| Formula | Case | Theory | Remark | Result |
|---|---|---|---|---|
| a-SiO2 surface, OH coverage 4.1 nm⁻² | etch step (*O)2SiF2 + HF(g) + NH3(g) → (*O)SiF3 + *OH + NH3(g) (HF breaking the Si-O back bond, with NH3 as the proton's relay; once the site has reacted with 1 HF), at a site where one Si atom starts bonded to F at 1.57, F at 1.57, O at 1.61, O at 1.61 Å, 1.45 nm² cell | ωB97M-V//r2SCAN+rVV10 | r2SCAN+rVV10 missed its lab check on barriers; a better way to the gas may need less; one patch of a glass that a learned potential made; one site of one small amorphous model; the surface is metastable, as it has a lower form | effective barrier including desorption, defined as the largest rise from any state to a later state 1.11 eV |
| outward diffusion of N at the Si-terminated C49-TiSi2(021) surface | axes a < c < b, 1.2 N atoms/nm², from its most stable site up to 2.37 Å deep to that on the surface | rev-vdW-DF2 | not checked against measurements; the real surface would probably be partly covered by its own adatoms | overall barrier height excluding zero-point energy 0.90 eV; ZPE-corrected barrier minus uncorrected barrier -0.03 eV; attempt frequency ν0 (T = 300 °C) 8.1e+12 s⁻¹ |
| O out-diffusion at the stepped Ir(211) surface | the most weakly bound atom of an adsorbed layer of 15.1 O atoms/nm² (11 per cell), with the others left on the surface, from its most stable site 2.15 to 4.3 Å deep to that up to 2.15 Å deep | rev-vdW-DF2 | not checked against measurements | overall barrier height excluding zero-point energy 1.72 eV; ZPE-corrected barrier minus uncorrected barrier -0.06 eV; attempt frequency ν0 (T = 300 °C) 1.5e+13 s⁻¹ |
| outward diffusion of oxygen at the ferromagnetic Co(0001) surface | the most weakly bound atom of an adsorbed layer of 4.2 O atoms/nm² (2 per cell), with the others left on the surface, from its most stable site 2.15 to 4.3 Å deep to that up to 2.15 Å deep | RPBE on rescaled rev-vdW-DF2 geometries | not checked against measurements; a lower route may have been missed | overall barrier height excluding zero-point energy 1.30 eV |
| F-covered monoclinic ZrO2(-111), 18.0 F atoms/nm² | ligand transfer F* + Al(C2H5)3 → C2H5* + AlF(C2H5)2, which hands C2H5 to a top Zr atom (originally bonded to 5 F and 3 O), 1.33 nm² cell | rev-vdW-DF2//r2SCAN+rVV10 | r2SCAN+rVV10 missed its lab check on barriers; a higher saddle may lie on the way; a lower path may exist; a more strongly bound state lies off this path; the starting site has a lower form; the surface is metastable, as it has a lower form | effective barrier including desorption, defined as the largest rise from any state to a later state 1.30 eV |
| InF3(01-12) | ligand transfer F* + SiCl4 → Cl* + SiFCl3, which hands Cl to a top In atom (originally bonded to 6 F; already with 1 Cl in place of as many F), 1.17 nm² cell | RPBE//r2SCAN+rVV10 | r2SCAN+rVV10 missed its lab check on barriers; a lower path may exist; other bonds change too; the product has a lower form | effective barrier including desorption, defined as the largest rise from any state to a later state 1.41 eV |
| inward migration of atomic hydrogen at the (110) surface of molybdenum | the most weakly bound atom of an adsorbed layer of 10.7 H atoms/nm² (6 per cell), with the others left on the surface, from its most stable site on the surface to that up to 2.15 Å deep | rev-vdW-DF2 | not checked against measurements; the saddle leads to a state with another adatom moved | overall barrier height excluding zero-point energy 1.08 eV |
| hydroxylated α-Al2O3(0001), with 15.3 bridging OH per nm² | reaction O-H* + O-Al(acac)2* → (O)2Al(acac)* + Hacac (later ligand exchange; following O-H* + Al(acac)3 → O-Al(acac)2* + Hacac; the grafted Al is bonded to one O and two OH of the surface), 1.37 nm² cell | rev-vdW-DF2//r2SCAN+rVV10 | r2SCAN+rVV10 missed its lab check on barriers; the path ends above the lowest product, and the step's own rise may be far lower | overall barrier for reaction and desorption, taken as the largest uphill energy difference from any earlier to any later state 1.67 eV |
| inward migration of atomic boron at the (100) surface of tungsten | 1.2 B atoms/nm², from its most stable site up to 2.15 Å deep to that 2.15 to 4.3 Å deep | RPBE on rescaled rev-vdW-DF2 geometries | not checked against measurements; a host atom moved far off its site; a lower route may have been missed | overall barrier height excluding zero-point energy 3.24 eV |
| NH2/NH-terminated β-Si3N4(0001) (6.0 and 6.0 nm⁻², respectively) | reaction N-H* + Al(OiPr)3 → N-Al(OiPr)2* + iPrOH (first ligand exchange), 1.50 nm² cell | HSE06-D3(BJ)//r2SCAN+rVV10 | r2SCAN+rVV10 missed its lab check on barriers; the path ends above the lowest product, and the step's own rise may be far lower | overall barrier for reaction and desorption, taken as the largest uphill energy difference from any earlier to any later state 2.24 eV |
| hydroxylated wurtzite ZnO(10-10), with 3.0 terminal OH, 3.0 bridging OH and 3.0 H2O per nm² | reaction O-H* + BCl3 → O-BCl2* + HCl (first ligand exchange), 1.34 nm² cell | RPBE//r2SCAN+rVV10 | r2SCAN+rVV10 missed its lab check on barriers; other bonds change too; the path ends above the lowest product, and the step's own rise may be far lower; the saddle covers only part of the step | energetic span of the reaction path, desorption included (largest rise from any state to a later one) 0.45 eV |
| ScF3(100), fivefold site | ligand transfer F* + AlCl(CH3)2 → Cl* + AlF(CH3)2, which hands Cl to a top Sc atom (originally bonded to 5 F; already with 1 Cl in place of as many F), 1.62 nm² cell | rev-vdW-DF2//r2SCAN+rVV10 | r2SCAN+rVV10 missed its lab check on barriers; a higher saddle may lie on the way; a lower path may exist; a more strongly bound state lies off this path; other bonds change too; the saddle covers only part of the step; the saddle may be that of another motion | effective barrier including desorption, defined as the largest rise from any state to a later state 2.10 eV |